DFT results

We ran Ziman's formula (on r2SCAN's electron-phonon coupling, with PBEsol's spin-orbit correction) on rhombohedral Th2PbC (R-3m, no. 166) and found that its rise of the phonon-limited resistivity with temperature at 300 K in r2SCAN, with any correction for spin-orbit coupling is 0.353 % per K.
We ran r2SCAN on LaRhAuGe2 (P4/nmm) and found that its energy of formation is -0.83 eV per atom.
We ran r2SCAN on antiperovskite Ca3GeN and found that its bulk modulus is 61 GPa.
We ran r2SCAN+U on orthorhombic NiTi2O5 (Cmcm, no. 63) (remark: without scattering by spins) and found that its lattice thermal conductivity along a at 300 K by the Boltzmann equation in r2SCAN+U is 9.30 W/(m K), its lattice thermal conductivity along b at 300 K by the Boltzmann equation in r2SCAN+U is 8.63 W/(m K), its lattice thermal conductivity along c at 300 K by the Boltzmann equation in r2SCAN+U is 8.68 W/(m K), its lattice thermal conductivity in its best direction at 300 K by the Boltzmann equation in r2SCAN+U is 9.30 W/(m K) and its mean lattice thermal conductivity with one isotope of each element at 300 K by the Boltzmann equation in r2SCAN+U is 8.91 W/(m K).
When hexagonal YRu3B2 (P6/mmm, no. 191) is calculated with PBEsol, the energy of formation is -0.47 eV per atom.
When orthorhombic Hf2ZrN4 (Cmcm, no. 63) is calculated with r2SCAN with independent particles and HSE06's gap, the spread of the onset of absorption between polarisations is 0.55 eV, the electronic permittivity by independent particles is 9.61, the limiting solar efficiency of a film 500 nm thick is 12.8 % and the absorption coefficient at 589 nm is 19.31 per μm.
We ran r2SCAN+rVV10 on orthorhombic RbZnI3 (Cmc21, no. 36) and found that its calculated band gap is 3.51 eV.
When GaAlP2 (P-4m2) is calculated with ensemble Monte Carlo (on r2SCAN's valleys corrected by HSE06), the drift velocity of electrons at 100 kV/cm and 600 K is 0.68 10⁷ cm/s.
We ran r2SCAN+rVV10 on the (201) tetragonal SmNi2Sb2 surface (P4/nmm, no. 129) (non-spin-polarized) and found that its surface energy is 1.17 J/m².
When monoclinic GeSeS (P21/c, no. 14) is calculated with r2SCAN+D4, the net moment is 0.00 μB per atom.
When YSi2 (Cmmm) is calculated with r2SCAN, the ratio of the second-greatest to the greatest of the three principal plasma energies is 0.91, the share of sunlight that a flat surface absorbs is 39 %, the transmittance of daylight through a film 10 nm thick is 19 %, the plasmonic quality −ε1/ε2 at 633 nm is 0.13, the reflectance at 633 nm is 62 % and the contrast of the reflectance between polarisations at 633 nm is 3 points.
When cubic ordered Mg0.75Zn0.25O (Pm-3m, no. 221) is calculated with r2SCAN+rVV10, the energy of formation is -2.67 eV per atom.
We ran HSE06 on BaHf(PO4)2 (C2/m) and found that its calculated band gap is 6.83 eV.
When monoclinic Ba12Ir2Au5 (C2/m, no. 12) is calculated with r2SCAN, the energy of formation is -0.51 eV per atom.
We ran HSE06 on orthorhombic BaIn2Sb4 (Pnma, no. 62) and found that its energy of formation is -0.46 eV per atom.
We ran r2SCAN+rVV10, from the optical spectrum on tetragonal ThZnGe2 (I4/mmm, no. 139) and found that its plasma energy of the free electrons is 2.79 eV.